First-principles data

[DFT (r2SCAN)] RhTaO4 (Cmmm): field gradient Vzz (Rh) = -2.17 ×10²¹ V/m², field gradient's asymmetry (Rh) = 1, field gradient Vzz (Ta) = 24.9 ×10²¹ V/m², field gradient's asymmetry (Ta) = 0.92, quadrupole coupling size (Ta) = 1912 MHz, highest NQR line (Ta) = 372 MHz
[DFT (r2SCAN)] V3Sn (Pm-3n, #223): mean Bader basin volume (V) = 13.4 Å³, mean Bader basin volume (Sn) = 23.4 Å³
[r²SCAN+U] K2NaUCl6 (P2_1/c, #14): volume = 29.7 Å³/atom
[hybrid DFT (HSE06)] K2Sc2NpSe6 (C2/m): calculated band gap = 2.29 eV
[DFT (r2SCAN)] LaP2 (Cc, #9): shear modulus = 42.6 GPa, Young's modulus = 106 GPa, Poisson ratio = 0.25, density = 4.78 g/cm³, hydrostatic bulk modulus = 70.7 GPa, universal anisotropy index = 0.04 [expt.: density 4.86 g/cm³ (high-temperature LaAs2 type, single crystal)]
[DFT (r2SCAN)] Ni4PdSe8 (C2/m, #12): volume = 18.9 Å³/atom
[DFT (r2SCAN)] V6NiSb (Pm-3, #200): mean Bader charge (V) = 0.46 e, mean Bader charge (Ni) = -1.31 e, mean Bader charge (Sb) = -1.45 e
[DFT (r2SCAN)] Al5As3S3 (Pmm2, #25): mean Bader basin volume (Al) = 6.4 Å³, mean Bader basin volume (As) = 37.5 Å³, mean Bader basin volume (S) = 35.6 Å³
[DFT (r2SCAN)] Ti2Mn3Si4 (Cmce): nearest neighbours (Mn–Si) = 2.28 Å, nearest neighbours (Ti–Si) = 2.59 Å
[r²SCAN shifted to the HSE06 gap] Cu4O(SeO3)3 (P-1, #2): onset of direct absorption at 1 per μm = 3.29 eV, calculated onset above band gap = 0.06 eV, onset of direct absorption at 10 per μm = 3.47 eV, direct absorption at 589 nm = 0.00 per μm, efficiency of an ideal solar cell 0.5 μm thick by direct absorption = 2.2 %
[DFT (r2SCAN)] CaAg6Al4 (P-6m2, #187): field gradient Vzz (Ca) = -0.97 ×10²¹ V/m², field gradient's asymmetry (Ca) = 0.00, quadrupole coupling size (Ca) = 0.954 MHz, highest NQR line (Ca) = 0.204 MHz
[DFT (r2SCAN)] Cr3B2 (P4/mbm, #127) (remark: metallic, and in good metals electrons carry most of the heat): bulk over shear modulus = 1.16, longitudinal sound speed = 9.03 km/s, transverse sound speed = 5.72 km/s, mean sound speed = 6.29 km/s, Debye temperature = 904 K, minimum lattice thermal conductivity = 2.7 W/(m K)
[DFT (r2SCAN)] HfNbGa2 (Amm2, #38): resistivity times mean free path along worst axis = 16.5 ×10⁻¹⁶ Ω m²
[r²SCAN+rVV10 shifted to the HSE06 gap] C8H20Br2CoO6 (P-1): onset of direct absorption at 1 per μm = 5.75 eV, calculated onset above band gap = 1.13 eV, onset of direct absorption at 10 per μm = 7.48 eV, direct absorption at 589 nm = 0.00 per μm, efficiency of an ideal solar cell 0.5 μm thick by direct absorption = 0.0 %
[r²SCAN+rVV10] BaSr2LaSe4 (P2/m): mean Bader charge (Ba) = 1.34 e, mean Bader charge (Sr) = 1.46 e, mean Bader charge (La) = 1.70 e, mean Bader charge (Se) = -1.49 e
[DFT (r2SCAN)] Ta2Pd9Zn (P4/mmm, #123): states at the Fermi level per eV per atom of its element (Ta 5d) = 0.51, states at the Fermi level per eV per atom of its element (Pd 4d) = 0.062, states at the Fermi level per eV per atom of its element (Zn 3d) = 0.001
[hybrid DFT (HSE06)] C14H11N3O2S (P-1, #2): calculated band gap = 2.76 eV
[r²SCAN+rVV10] Bi2MgF12 (P-1, #2): mean Bader charge (Bi) = 3.03 e, mean Bader charge (Mg) = 1.81 e, mean Bader charge (F) = -0.65 e
[DFT (r2SCAN)] NaCd2GaS4 (I-42m): volume = 24.2 Å³/atom
[DFT (r2SCAN)] CaAg2PdF6 (C2/m, #12): density = 5.42 g/cm³
[DFT (r2SCAN)] MnZn2 (I4/mmm): colour CIELAB (L*) = 81, colour CIELAB (a*) = -2, colour CIELAB (b*) = 8, colour CIELAB (C*) = 8
[DFT (r2SCAN)] ScZnGe2 (I4/mmm): unscreened plasma energy of free electrons = 5.18 eV, least unscreened plasma energy over polarisations = 4.44 eV, lowest plasmon = 16.08 eV, sunlight absorbed by an opaque piece = 37 %, daylight through a 10 nm film = 17 %, width of hyperbolic range = 0.00 eV
[DFT (r2SCAN)] Pa2H5 (Ibam): states at the Fermi level = 0.49 per eV per atom
[DFT (r2SCAN)] Zr3Co2Ru (Cmmm, #65): quadrupole coupling size (Ru) = 15.1 MHz, highest NQR line (Ru) = 4.09 MHz